First-principles data

Task: estimate the r2SCAN result for Ga₃Zr₃Hf₂ [P6₃/mcm].
Answer: abs(C_Q) for Zr 29.6 MHz, max. NQR freq. (Zr) 8.86 MHz, gallium electric field gradient (V_zz) 5.57 ×10²¹ V/m², EFG asymmetry parameter η at the Ga site 0.06, abs(C_Q) for Ga 23.1 MHz and max. NQR freq. (Ga) 11.5 MHz

Task: estimate the r2SCAN result for Zn₆Sr₂Ba [P6/mmm].
Answer: abs(C_Q) for Sr 16.4 MHz, max. NQR freq. (Sr) 2.74 MHz, zinc electric field gradient (V_zz) 6.77 ×10²¹ V/m², EFG asymmetry parameter η at the Zn site 0.05, abs(C_Q) for Zn 20.0 MHz and max. NQR freq. (Zn) 5.99 MHz

Q: What does r2SCAN+U give for VInBr₂F [P4/mmm]?
A: The abs(C_Q) for V is 9.64 MHz, the max. NQR freq. (V) is 2.06 MHz, the bromine electric field gradient (V_zz) is 14.7 ×10²¹ V/m², the EFG asymmetry parameter η at the Br site is 0.60, the abs(C_Q) for Br is 110 MHz and the max. NQR freq. (Br) is 58.0 MHz.

Task: estimate the r2SCAN result for CsBrF2 [R-3m].
Answer: abs(C_Q) for Br 1083 MHz, max. NQR freq. (Br) 542 MHz, fluorine electric field gradient (V_zz) 20.1 ×10²¹ V/m² and EFG asymmetry parameter η at the F site 0.00